DFT results

Crystal & Space group & Method & Result \\
\hline
PtNi$_{3}$Si$_{2}$ & No. 164 & PBE & mean density of states in a window of roughly ±0.2 eV centred on E$_{F}$ 0.555 states/eV per atom \\
CdCo2SiO6 & P-3m1 & PBEsol & calculated energy band gap 0.00 eV \\